formula & method & remark & result \\
\hline
Pna21 CdP2(100) on Fm-3m MnSe(100) & r2SCAN+rVV10 & - & work of separation (WoS) 0.670 J/m^2; minimum distance across the interface d$_{min}$ 2.63 Å; potential step due to the interface dipole -0.149 eV \\
La$_2$O$_3$ (0001)–Rh (111) interface & r2SCAN+rVV10 & this method failed a lab check: a work of adhesion's change between two substrates & interfacial cleavage energy 1.36 J/m^2; W$_{ad}$ (capped at 2γ_metal) 1.36 J/m^2; contact angle 119 ° \\
cubic CaSe (100) on a cubic InP (100) substrate & r2SCAN+rVV10 & - & work of separation (WoS) 0.871 J/m^2; minimum distance across the interface d$_{min}$ 2.95 Å; potential step due to the interface dipole -1.03 eV \\
cubic RbF (100) on a tetragonal PbTiO$_3$ (100) substrate, fit 2 & r2SCAN+rVV10 & - & work of separation (WoS) 1.42 J/m^2; minimum distance across the interface d$_{min}$ 2.03 Å; potential step due to the interface dipole -2.64 eV \\